Calculated properties

According to r2SCAN+rVV10, K₂Li₂Ba₄Ag₄Po₃Te₉ [P1] has a bulk modulus B0 of 33 GPa.
At the r2SCAN+U level, TlBiNiMnO₆ [Pc] shows a magnetization M of 0.50 μB per atom.
At the Boltzmann equation in r2SCAN level, YTaRu2Os2Sn2 [P-4m2] (temperature: 300) shows a κl,avg at T = 300 K (r²SCAN) of 9.7 W/m·K, a lowest directional κL at 300 K (r2SCAN, phonon BTE) of 8.18 W/m·K, a r2SCAN Boltzmann-transport lattice thermal conductivity anisotropy (highest/lowest direction) at 300 K of 1.28, an average relative linewidth ⟨Γ/ω⟩ at 300 K from the r2SCAN phonon Boltzmann equation of 0.37 % and a fractional contribution of intermode tunnelling to κph at T = 300 K from the phonon Boltzmann equation in r2SCAN of 0.96 %.
At the phonons alone in r2SCAN, at 300 K level, V₉ON₈ [P6̄m2] (spin-orbit: if heavy) shows an intrinsic (phonon-limited) resistivity ρ at 300 K of 15.36 micro-ohm cm and an electron λ_mfp (300 K, r2SCAN, any SOC correction applied) of 26.0 nm.
According to r2SCAN, Cu₉Zn₅ intermetallic [R3̄m] has a transport spin polarization (negative if minority spins dominate) of 0.00 %, a smallest unscreened plasma frequency for any polarisation direction of 8.16 eV, a maximum plasma frequency over all directions of 8.35 eV, a ρλ of 8.4 10⁻¹⁶ Ω m², a ρ0λ along the optimal transport axis of 8.0 10⁻¹⁶ Ω m² and a ρ0λ along the worst transport axis of 9.1 10⁻¹⁶ Ω m².
According to DD-r2SCANH with spin-orbit coupling, Ruddlesden–Popper Sr₃Ti₂O₇ has a DD-r2SCANH minimum direct gap minus fundamental gap of 0.26 eV.
At the r2SCAN level, PbZrO₃ (lead zirconium oxide) [Imma] shows a formation energy from the elements of -2.70 eV per atom.
At the r2SCAN level, a (130)-oriented surface of ScNbO₄ (scandium niobium oxide) [I4₁] shows a surface energy per unit area of 1.01 J m-2.
According to r2SCANh, Cs₂PbGe (cesium lead germanide) [I4̄2d] has a calculated bandgap energy of 1.31 eV.
At the r2SCAN level, Pb₂OF₂ [P4₂/nmc] shows an effective mass of electrons of 0.59 m_e.
According to r2SCAN with the coupling to phonons, Nb₄Be₂C₅ (niobium beryllium carbide) [P3̄m1] has a r2SCAN Sommerfeld coefficient of 9.19 mJ/(mol K²).
According to r2SCAN, LuBiO₃ (lutetium bismuth oxide) [R3c] has a lattice contribution to the thermal conductivity along a at 300 K (Boltzmann transport, r2SCAN functional) of 3.46 W/m·K, a r2SCAN lattice thermal conductivity κL in the b direction at 300 K from the phonon Boltzmann equation of 3.46 W/m·K, a κL,c(300 K) from DFT (r2SCAN) + phonon BTE of 3.50 W/m·K, a phonon mean free path at which the normalized cumulative κL reaches 0.5 (BTE with r2SCAN, T = 300 K) of 34.6 nm, a directionally averaged lattice thermal conductivity κl at 300 K for a monoisotopic composition (Peierls–Boltzmann equation, r2SCAN) of 3.47 W/m·K and a four-phonon scattering fraction for heat-carrying modes at 300 K from the Boltzmann transport equation with r2SCAN of 13.0 %.
According to perturbation theory (r2SCAN), CsNa3Ga4Sb16 [Pm] (temperature: 600, bands: hse06, carriers: electrons, doping: 19) has an optical dielectric constant (AMSET input) of 13.3.
According to Boltzmann equation in r2SCAN, Ra₂SiSb₄ [I4̄2d] (temperature: 300) has an average lattice thermal conductivity at 300 K from the Boltzmann transport equation with r2SCAN of 0.54 W/m·K, a lowest directional κL at 300 K (r2SCAN, phonon BTE) of 0.49 W/m·K, a r2SCAN Boltzmann-transport lattice thermal conductivity anisotropy (highest/lowest direction) at 300 K of 1.18, an average relative linewidth ⟨Γ/ω⟩ at 300 K from the r2SCAN phonon Boltzmann equation of 3.20 % and a fractional contribution of intermode tunnelling to κph at T = 300 K from the phonon Boltzmann equation in r2SCAN of 18.65 %.
At the r2SCAN level, In3TaO6 [P312] shows a formation energy from the elements of -2.10 eV per atom.
At the HSE06 level, Na₃GaF₆ (sodium gallium fluoride) [Ia3̄] shows a calculated bandgap energy of 8.00 eV.
According to r2SCAN, Sr₄La₄Al₆WSiO₂₄ [Cmmm] has a formation energy from the elements of -3.35 eV per atom.
According to r2SCAN, FeCo3Si8 [Pm-3m] (spin-orbit: if heavy) has a logarithmic average phonon frequency ω_log in r2SCAN, including any spin-orbit correction of 23.1 meV, a r2SCAN London penetration depth λL in the clean limit, including any SOC correction of 44 nm, a clean-limit coherence length (r2SCAN, with any SOC correction) of 87 nm, a relative spread of the superconducting gap over the Fermi surface (r2SCAN, with any SOC correction) of 44 % and a r2SCAN λ⟨ω²⟩ with spin-orbit correction where applied of 575 meV².
At the r2SCAN+rVV10 level, SrPbS₂ (strontium lead sulfide) [P4/mmm] shows a magnetization M of 0.00 μB per atom.
According to r2SCAN, a (201)-oriented surface of Ho₄CSe₃ [Cmmm] has a surface energy per unit area of 0.68 J m-2.
At the r2SCAN level, GaN [P42/mnm] shows a phonon thermal conductivity κph in the direction where it is highest, from the Boltzmann equation with r2SCAN at 300 K of 183.46 W/m·K.
At the r2SCAN level, Ti₈CN₆ [Fm3̄m] shows a volume of 10.2 A^3/atom.
According to G₀W₀@PBEsol, Ag₃Au₂In intermetallic [P3̄m1] (start: PBEsol) has an excited-electron lifetime at 2 eV from one-shot GW on top of PBEsol of 20.2 fs, an electron inelastic mean free path at 2 eV (G0W0 on top of PBEsol) of 22.9 nm, a τh at 2 eV (G₀W₀, PBEsol starting point) of 16.3 fs, a PBEsol+G₀W₀ inelastic mean free path (IMFP) of 2 eV holes of 11.5 nm and an electron inelastic mean free path at 5 eV (G0W0 on top of PBEsol) of 4.5 nm.
According to r2SCAN+DMFT at 600 K with a fixed double counting, TiTa₆MnFe₈Sb₈ [F4̄3m] (double counting: fixed, bands: r2scan, kelvin: 600) (remark: with mostly assumed scattering) has a DMFT power factor in the paramagnetic state at 600 K of 23.6 μW/(cm K²) and a paramagnetic DMFT electronic thermal conductivity at 600 K of 2.0 W/m·K.